First-principles data

Q: What does r2SCAN+rVV10 give for the (11-20) surface of GaAlAs2 (P3m1)?
A: The γ_surf is 0.84 J/m^2.

Task: estimate the DFT (r2SCAN) result for the Ba2BiNbO6 (11-20) surface (R-3, #148).
Answer: γ_surf 0.47 J/m^2

Q: What does r2SCAN+rVV10 give for the Ca3GeSe4 (01-15) surface (R-3m, #166)?
A: The γ_surf is 0.52 J/m^2.

Task: estimate the DFT (r2SCAN) result for the Zn3BeSi2O8 (3-1-21) surface (R3, #146).
Answer: γ_surf 1.25 J/m^2

Q: What does DFT (r2SCAN) give for the (20-1) surface of mercurous tungstate (Hg2WO4) (C2/c, #15)?
A: The γ_surf is 0.42 J/m^2.

Task: estimate the r2SCAN+rVV10 result for the (011) surface of Cs2Au2Cd (Immm).
Answer: γ_surf 0.28 J/m^2

Q: What does DFT (r2SCAN) give for the (001) surface of Rh8ZnSi3 (Pm)?
A: The γ_surf is 2.16 J/m^2.

Q: What does DFT (r2SCAN) give for the (010) surface of InCl (Cmcm)?
A: The γ_surf is 0.07 J/m^2.

Q: What does DFT (r2SCAN) give for the (102) surface of BiCuOSe (P4/nmm)?
A: The γ_surf is 0.46 J/m^2.

Q: What does r2SCAN+rVV10 give for the ordered CdIn3SnAs0.5P4.5 (100) surface (C2, #5)?
A: The γ_surf is 0.85 J/m^2.

Q: What does DFT (r2SCAN) give for the DyNiB4 (211) surface (Pbam, #55) (no spin)?
A: The γ_surf is 1.94 J/m^2.

Q: What does DFT (r2SCAN) give for the ordered PtSe0.25S0.75 (112) surface (P-42m, #111) (remark: may be polar)?
A: The γ_surf is 0.98 J/m^2.

Q: What does r2SCAN+rVV10 give for the ordered Mg0.5Cd0.5SnP2 (100) surface (I-4, #82)?
A: The γ_surf is 0.89 J/m^2.

Q: What does DFT (r2SCAN) give for the (112) surface of Ta5W4B2 (Pmmn)?
A: The γ_surf is 3.30 J/m^2.

Q: What does DFT (r2SCAN) give for the KNa5(O2)3 (001) surface (Amm2, #38)?
A: The γ_surf is 0.55 J/m^2.

Q: What does DFT (r2SCAN) give for the fergusonite neodymium niobate (010) surface?
A: The γ_surf is 0.81 J/m^2.

Task: estimate the DFT (r2SCAN) result for the (10-11) surface of manganese sulfide (MnS) (P63/mmc, #194).
Answer: γ_surf 0.70 J/m^2

Q: What does DFT (r2SCAN) give for the (111) surface of chalcopyrite CuGaS2 (I-42d) (remark: may be polar)?
A: The γ_surf is 0.74 J/m^2.

Task: estimate the r2SCAN+rVV10 result for the Tl2PdAs4Se6S2 (01-1) surface (P-1, #2).
Answer: γ_surf 0.32 J/m^2

Q: What does DFT (r2SCAN) give for the IrPTe (201) surface (P213, #198)?
A: The γ_surf is 1.40 J/m^2.

Q: What does DFT (PBEsol) give for the TaNbRe (001) surface (I4mm, #107)?
A: The γ_surf is 3.42 J/m^2.

Task: estimate the r2SCAN+rVV10 result for the YIn11N12 (210) surface (Pmc21, #26).
Answer: γ_surf 1.69 J/m^2

Q: What does r2SCAN+rVV10 give for the Zn(NO2)F3 (10-10) surface (P63/m, #176)?
A: The γ_surf is 0.28 J/m^2.

Task: estimate the DFT (r2SCAN) result for the (10-11) surface of MoCrC2 (P-6m2) (no spin).
Answer: γ_surf 3.12 J/m^2

Q: What does DFT (r2SCAN) give for the half-Heusler MnIrSn (331) surface?
A: The γ_surf is 1.41 J/m^2.

Q: What does r2SCAN+rVV10 give for the SnSb2Te (0001) surface (R3m, #160)?
A: The γ_surf is 0.23 J/m^2.

Q: What does DFT (r2SCAN) give for the BaSnGe (010) surface (Pnma, #62)?
A: The γ_surf is 0.43 J/m^2.

Task: estimate the DFT (r2SCAN) result for the (010) surface of CuAlO2 (Pna21) (remark: perhaps lowered by a distortion).
Answer: γ_surf 1.25 J/m^2

Q: What does DFT (r2SCAN) give for the YZn2Ga (131) surface (Cmcm, #63)?
A: The γ_surf is 1.17 J/m^2.

Task: estimate the DFT (r2SCAN) result for the AlGe2AsO8 (130) surface (Immm, #71).
Answer: γ_surf 1.36 J/m^2

Q: What does DFT (r2SCAN) give for the (10-11) surface of TiMnGe (P-62m) (no spin)?
A: The γ_surf is 2.34 J/m^2.

Q: What does DFT (r2SCAN) give for the Mg4Pt7Ga6 (211) surface (Im-3m, #229)?
A: The γ_surf is 1.30 J/m^2.